DFT results

Hf₂V₂GeSi [P4mm]; SevenNet-l3i5 (machine-learned potential); enthalpy of formation -0.69 eV/atom
CuHgO₂ [P3m1]; PBEsol; enthalpy of formation -0.26 eV/atom